Within rVV10, WSeTe (space group P63mc) is found to have an energy of formation of -0.2 eV/atom. SiWO5 (space group I4mm) was studied in DFT (PBEsol), where its lattice constant a equals 4.923 Å, its lattice constant c equals 8.559 Å, its density equals 4.674 g/cm³ and its mean distance to the nearest neighbour equals 1.718 Å. Fe₅Pd₄Pt (space group P4/mmm) was studied in PET-OMat-S (machine-learned potential) (remark: without LO-TO splitting), where its top optical phonon equals 243 cm-1. tungsten diphosphide (space group Pa3̄) was studied in DFT (r2SCAN), where its energy of formation equals 0.4 eV/atom. Within DFT (PBE), Co₆LiP₄ (space group P6̄m2) ((112̄0) biaxial strain, ε∥ = -3%, ε⊥ = 0) (remark: doubtful) is found to have an energy relative to the unstrained cell of 31.98 meV/atom. ordered Ga₀.₅Al₀.₅As (space group P4̄m2) was studied in DFT (PBEsol) (remark: doubtful), where its static permittivity equals 14. Within DFT (PBE), InGa3O6 (space group Cm) (remark: doubtful) is found to have a hole mass (harmonic mean over directions) of 3.772 m_e. Hf2WGeO8 (space group P2) was studied in PET-OMat-S (machine-learned potential) (remark: without LO-TO splitting), where its top optical phonon equals 823 cm-1.